Calculated properties

Crystal & Space group & System & Theory & Remark & Result \\
\hline
Be/Ge co-substituted wurtzite GaN with cation-site fractions of 12.5% Be and 12.5% Ge & - & 0 GPa, Ga$_{36}$Be$_{6}$Ge$_{6}$N$_{48}$ quasirandom supercell, single configuration, one polar domain & LDA & the same calculation in r2SCAN+rVV10 missed its lab check & piezoelectric charge constant d33 2.4 pm/V; piezoelectric charge constant d31 -1.3 pm/V; piezoelectric charge constant d15 -2.8 pm/V; d$_{33,f}$ with in-plane substrate clamping, along c 1.74 pm/V \\
a free-standing (001) film of 6 cation layers cut from tetragonal (P42/nmc) ZrO2 & - & indexed on a 3.6 × 3.6 × 5.2 Å cell, with 1 × (O replaced by 2 Cl) on each face per 26 Å² cell & PBEsol on r²SCAN+rVV10 geometries & not checked against measurements; the bare film is only metastable; it may have no barrier to the lower form; only metastable & surface reaction energy for HCl on the bare film, per O swapped for 2 Cl with H$_{2}$O eliminated (negative if downhill) -0.410 eV \\
wurtzite aluminum nitride & P6$_{3}$mc & Cr$_{Al}$ defect, charge 0, spin 3/2, about Cs symmetry, nucleus: Al with 4 N at 1.88 to 1.90 Å, 3.13 Å from the atom with the most spin, mean of 2 alike & HSE06 & the isotropic part lacks core polarization & isotropic hyperfine parameter a for ²⁷Al 8.74 MHz; ²⁷Al anisotropic hyperfine constant b (A∥ = a + 2b) 0.80 MHz \\
single Rh dopant replacing a host atom 1.9 Å under the Pd(100) surface & - & - & rev-vdW-DF2 & this method missed its lab check on pure metals & reaction energy ΔE for host + Rh(s) → Rh-substituted host + Pd(s) 0.27 eV; segregation energy ΔE$_{seg}$ referenced to a like site 3.9 Å beneath the surface (negative values favour this site) 0.01 eV \\
HF-mediated splitting of the Hf–O bond in the HfF$_{3}$-OSi(OH)$_{3}$ cluster model of hafnium silicate in aqueous media & - & microsolvated by 3 extra waters, 1 mol/L etchant, metal binds the entering ligand first & LC-ωPBE-D3(BJ)/SMD//B3LYP-D4 & this method missed its lab check; the metal has fewer neighbors than in many solids, so may react far more easily than its film; the metal may hold too few waters; ωB97M-V's barriers on metals are below measured ones; forms with a further bridge, which can be much lower, were left out & Gibbs free energy barrier at 25 °C (largest rise from the reactants or any preceding minimum) 34.5 kJ mol⁻¹; common logarithm of the transition-state theory (TST) rate per bond per second in 1 molar etchant at 25 °C 6.8 \\
α-cristobalite SiO2(101) with 4.9 single silanols per nm² & - & reaction O-H* + Al(NMe2)3 → O-Al(NMe2)2* + HNMe2 (first ligand exchange), 1.63 nm² cell & r²SCAN+rVV10 & - & ΔE$_{ZPE}$ for reactant adsorption before reaction 0.03 eV; zero-point vibrational energy (ZPVE) correction to the energy of reaction, from separated reactants to separated products 0.00 eV \\
rutile SnO2 & P42/mnm & Mo on Sn's site, in its lowest form at each charge & DD-r²SCAN & not checked against measurements & relaxation volume in charge state +1 with the Fermi level at the valence band maximum -4.1 Å^3; relaxation volume ΔV$_{rel}$ of the +1 charge state, Fermi energy at the conduction band edge 4.6 Å^3 \\
acac detachment on Al/Ru-terminated RuAl(110) (Al(N(CH$_{3}$)$_{2}$)(acac) → Al(N(CH$_{3}$)$_{2}$) + acac, all species adsorbed) & - & acac: acetylacetonate & r²SCAN+rVV10//rev-vdW-DF2 & the same calculation in rev-vdW-DF2 missed its lab check; DFT didn't follow the whole path; the slab's lower magnetic state isn't used & activation barrier relative to the adsorbed reactant 1.13 eV \\
Ruddlesden-Popper Sr5Ti4O13 with 1 La for Sr and 1 Na for Sr in 2 formula units & - & lowest arrangement found, stress-free, space group P1 & PBEsol & not checked against measurements; its symmetry isn't settled & wavenumber of the lowest-lying optic mode at the Brillouin-zone centre (44-atom cell, no LO–TO splitting) 20 cm-1; highest long-wavelength optical phonon frequency (44-atom cell, no longitudinal-transverse splitting) 820 cm-1 \\
MgZnO$_{2}$ (space group 26, Pmc2₁) with an Nb concentration of 6.6×10²⁰ cm⁻³ on Zn sites (3.12% of them) & - & periodically doped ordered alloy, neutral impurities, r2SCAN cell parameters from before doping, excluding SOC & LAK on r²SCAN geometries & not checked against measurements & doping-induced valence-band-edge shift ΔE$_{v}$ for the lowest split component (majority spin) -0.079 eV; spectral weight of the lowest level of the split valence band edge (majority spin) 33 %; ΔE on doping, 2nd-lowest split VBM level (majority spin) 0.034 eV; spectral weight of the second-lowest-energy component of the split valence band maximum in the majority-spin channel 56 % \\
cleavage of H from cyclo[CH$_{2}$CH$_{2}$CH$_{2}$CH$_{2}$CH]*, yielding cyclo[CH$_{2}$CH$_{2}$CH$_{2}$CHCH]* and H*, on the (101) facet of Al/Cu-terminated θ-CuAl$_{2}$ & - & - & RPBE//rev-vdW-DF2 & - & activation barrier relative to the adsorbed reactant 1.07 eV \\
amorphous Ga-Zn-O with Ga:Zn = 1:1 & - & O atom (bonded to 4 Zn; 3.20 Å from the defect) at an O vacancy (charge 0; the missing O was bonded to 2 Ga and 1 Zn; nearest metals Ga at 1.6 Å, Zn at 1.7 Å, Ga at 2.8 Å, Zn at 3.0 Å and Ga at 3.2 Å) & r²SCAN & such values missed their lab check; a learned potential made the glass & ¹⁷O QCC (C_Q) -3.89 MHz; electric field gradient asymmetry parameter 0.64 \\
gaseous Mo(iPr)Cl5 & - & name: pentachloro(isopropyl)molybdenum & G0W0@ωB97X-D3(BJ)//ωB97X-D3(BJ) & not checked against measurements & ionisation energy of occupied level 19, counted from the highest, degenerate levels grouped 24.0 eV; ionisation energy of occupied level 20, counted from the highest, degenerate levels grouped 24.8 eV; ionisation energy of occupied level 21, counted from the highest, degenerate levels grouped 25.3 eV; ionisation energy of occupied level 22, counted from the highest, degenerate levels grouped 26.3 eV \\
amorphous Ga-Zn-O with Ga:Zn = 1:2 & - & H atom (of a hydroxyl; nearest O at 0.973 and 2.33 Å; its O has Zn at 1.97 Å (which has 4 O), Zn at 2.07 Å (4 O), Zn at 2.08 Å (4 O)) at interstitial H (charge +1; as a hydroxyl; nearest metals Zn at 2.5 Å, Zn at 2.5 Å, Zn at 2.5 Å, Zn at 2.8 Å and Zn at 2.8 Å) & LAK on r²SCAN geometries & such values missed their lab check, which had only other elements; a learned potential made the glass & ²H quadrupole coupling C_Q (eQV_zz/h) 0.281 MHz; electric field gradient asymmetry parameter 0.01 \\
zircon (ZrSiO$_{4}$) & - & Vac$_{O}$–Vac$_{O}$, charge +1, spin 1/2, about C2v symmetry, nucleus: Zr with 7 O at 2.05 to 2.25 Å, 3.7 Å from the atom with the most spin, mean of 2 alike & HSE06 & hardly checked against measurements for such a metal; the orbital term is left out, and may be large; the isotropic part lacks core polarization & ⁹¹Zr dipolar hyperfine term T (A∥ = a$_{iso}$ + 2T) -5.35 MHz \\
single Fe adatom at a triangular-microfacet step edge (B step) on the (0001) face of Ru & - & - & RPBE & the same calculation in r2SCAN+rVV10 missed its lab check on metal adatoms & adsorption energy at the step foot, relative to the free atom (negative = bound) -4.165 eV \\
non-crystalline Al$_{2}$O$_{3}$ with F, in reconstructed form & - & one impact of a neutral 50 eV Ar atom, normally incident, aimed 0.41 Å from Al at depth 1.6 Å and 1.94 Å from O at depth 0.8 Å, substrate temperature 0 K, depths relative to the highest substrate atom, negative above it & r²SCAN molecular dynamics & one trajectory, not a mean; a learned potential made the glass & kinetic energy (KE) of the substrate atoms at a simulation time of 355 fs 10.46 eV; kinetic energy (KE) of the substrate atoms at a simulation time of 521.1 fs 6.74 eV \\
a-Al$_{3}$O$_{3}$N & - & one N2 molecule, at one cell's bottleneck, in a ring of 6 Al and 6 O atoms, centred 0.77 Å from the nearest atom of the undisturbed glass, closest contact N to Al 1.92 Å, at the transition state & r²SCAN+rVV10 & a learned potential made the glass; bonds of the glass change; for the intact gas, which may also react with the glass; a lower path may be missing & sum of the net Bader charges of the molecule's atoms -0.28 e; guest molecule bond length 1.127 Å; Δr$_{max}$ of the host atoms 1.72 Å; deformation energy of the glass 3.33 eV \\
Ta (tantalum) & Im-3m & kink in the [001]-oriented step on the (110) surface, Ta atom with coordination number 12 (cutoff 3.41 Å) on the unreconstructed (10 5 -1) vicinal surface, kink spacing 8.2 Å, terrace width 7.0 Å & PBEsol & - & displacement Δz from the ideal bulk site along the outward normal of the vicinal surface 0.05 Å; mean bond strain with respect to the bulk crystal -0.3 %; occupied d-band center relative to the Fermi level -1.71 eV \\
amorphous In-Zn-O with In:Zn = 1:2 & - & O atom (bonded to 3 In and 1 Zn; 3.57 Å from the defect) at interstitial H (charge +1; as a hydroxyl; nearest metals Zn at 2.3 Å, Zn at 2.5 Å, In at 2.7 Å, In at 2.7 Å and In at 2.7 Å) & r²SCAN & not checked against measurements; a learned potential made the glass; without the cell's charged background, about 0.2 eV higher per unit of positive charge; with the core hole its sign may differ & O 1s BE shift (initial state only) vs. mean O BE of the defect-free film 0.38 eV; defect-induced initial-state shift in the O 1s binding energy of the same atom 0.13 eV \\
TiN(111), with a full layer of O in the places of the next N, and H on one O in three & - & adsorbed product of the step O-H* + AlMe3 → O-AlMe2* + CH4, coverage 1.08 per nm² & r²SCAN on r²SCAN+rVV10 geometries & an idealized termination; the product may have lower forms & work function with the adsorbate present 4.23 eV \\
In$_{2}$O$_{3}$(111) (bixbyite, Ia-3, fluorinated surface, 3.4 F/nm²) & - & ligand transfer F* + AlCl(CH3)2 → CH3* + AlFCl(CH3), which hands CH3 to a top In atom (originally bonded to 3 O and 3 F; already with 2 CH3 in place of as many F; already 2.7 Å from its original site), surface area of 1.78 nm² per cell & HSE06-D3(BJ)//r²SCAN+rVV10 & r2SCAN+rVV10 missed its lab check on barriers; other bonds change too; the barrier may be largely the molecule's release from another site; the reagent may bind far more strongly at the surface's O & effective activation energy E$_{a}$,eff (largest uphill climb from any state to a later one, desorption included) 2.49 eV \\
OH-terminated β-Ga$_{2}$O$_{3}$(010) with 5.8 terminal and 5.8 bridging hydroxyls per nm² & - & C atom (in C4H10Ga; bonded to 2 H, C and Ga; C-C 1.53 Å, C-Ga 1.99 Å) of the adsorbed product of the step O-H* + GaEt3 → O-GaEt2* + C2H6, surface coverage 0.73 nm⁻² & r²SCAN+rVV10 & the product may have lower forms & d(C–H) 1.10 Å; z − z(top heavy atom of the adsorbate-free surface) 1.5 Å \\
amorphous Si$_{3}$N$_{4}$ terminated with 4.3 F atoms and 4.3 NH groups per nm² & - & etch step (*N)2(*NH)SiF + F2(g) → (*N)2SiF2···*NHF (F2 adding across the Si-N back bond (to *NH)), at the Si initially bonded to F (1.59 Å) and three N (1.69, 1.80 and 1.84 Å), 1.16 nm² cell & HSE06-D3(BJ)//r²SCAN+rVV10 & one patch of a glass that a learned potential made; one site of one small amorphous model; the surface is metastable, as it has a lower form & calculated pre-reaction bandgap of the thin slab with surface states 4.96 eV; highest occupied orbital energy of the initial slab on the absolute vacuum scale -6.93 eV; vacuum-aligned LUMO level of the starting slab -1.96 eV \\
one Ta interstitial in FSG (SiOF) with 7% F & - & q = 0, average of the lowest-energy sites of the cells & r²SCAN & not checked against measurements; the glass is a bond-switching model & solution energy referenced to bulk Ta 3.70 eV; solution energy (atomic Ta reference) -4.22 eV \\
TiTaN2 & I41/amd & interstitial F, most stable site, F next to 1 Ti and 2 Ta and 4 N, host N displaced off the lattice sites, F taken from F2 gas & r²SCAN & not checked against measurements; the real crystal is probably full of vacancies, unlike this ideal one & solution energy without ZPE correction 1.09 eV; solution energy E$_{sol}$ including zero-point energy 1.14 eV \\
CdF$_{2}$(111) surface & - & reaction Cd(CO)* + 2 F* → Cd vacancy + CdF2(CO)(g) at a top Cd atom (originally bonded to 7 F), surface area of 1.50 nm² per cell & HSE06-D3(BJ)//r²SCAN+rVV10 & not checked against measurements & energy change on desorption of the etch product 4.37 eV \\
tungsten thermal ALD on the W(110) surface by alternating WOCl$_{4}$ and CH$_{3}$CH(CH$_{3}$)OH pulses & - & doses: 10 Pa for 2 s then 100 Pa for 10 s, with 5 s purges & a mean-field microkinetic model on optB88-vdW//rev-vdW-DF2 (worse than guessing on published processes) & this model missed its lab check; no growth of W; that may be false, as this functional puts deposition too far uphill & net growth per cycle of tungsten at a deposition temperature of 100 °C 0.00 atoms/nm²; net growth per cycle of tungsten at a deposition temperature of 400 °C 0.00 atoms/nm² \\
a-SiO$_{2}$/a-InGaZnO$_{4}$ interface with a nearby oxygen vacancy & - & 0.8 Å into the a-InGaZnO$_{4}$ from interface 1 & r²SCAN & one site in one model; one charge is only metastable; the glass itself may hold the carrier; includes a wider rearrangement of the stack; an unsure charge correction; a lower structure may be missing; the same calculation in HSE06 missed its lab check & E$_{t}$ − E$_{v}$ (+2/0), a-InGaZnO$_{4}$ 2.26 eV \\
a-Al$_{2}$O$_{3}$/β-Ga$_{2}$O$_{3}$(-201) & - & O atom (bonded to 3 Al at 1.76 to 1.83 Å; 2.9 Å from the defect's centre; 3.3 Å into the amorphous Al2O3 from the interface) at an O vacancy with added H (charge +3; 1.6 Å into the amorphous Al2O3 from the interface) in a stack & PBEsol ΔSCF on HSE06 geometries & atoms' shifts narrowly missed their lab check; one small model of the interface; the glass has partly ordered; includes a wider rearrangement of the stack; atoms move off their sites; the passivant doesn't stay bonded at the defect; includes this model's interface dipole & core-level O 1s binding-energy shift relative to the mean line inside the β-Ga$_{2}$O$_{3}$ without the defect 1.07 eV; initial-state part of the O 1s shift (relative to the mean line inside the β-Ga2O3 without the defect) -0.05 eV; final-state (screening) part of the O 1s shift (relative to the mean line inside the β-Ga2O3 without the defect) 1.12 eV \\
Si dangling bond back-bonded to three C atoms near the SiO$_{2}$/4H-SiC(11-20) interface & - & 0.8 Å into the 4H-SiC from interface 2, total charge -1, reaction: Si-H → H in one of that atom's back bonds & HISS + transition-state theory with a kT/h prefactor & one path at one site in one model; the same calculation in HSE06 missed its lab check & log10 k$_{r}$ (s⁻¹, ZPE-corrected, T = 125 °C) 10.5; log10 k$_{r}$ (s⁻¹, ZPE-corrected, T = 400 °C) 11.7 \\
amorphous In-Zn oxide (In:Zn = 1:3) & - & O atom (bonded to 3 In and 1 Zn; 3.62 Å from the defect) at an O vacancy (charge 0; the missing O was bonded to 3 In and 1 Zn; nearest metals In at 1.8 Å, In at 2.0 Å, Zn at 2.5 Å, In at 2.7 Å and In at 3.5 Å) & LAK on r²SCAN geometries & such values missed their lab check; a learned potential made the glass; it may ionize in a larger cell & ¹⁷O QCC (C_Q) -1.65 MHz \\